tetragonal Co5Be2P (space group I4/mmm) | r2SCAN | volume: 10 Å³ per atom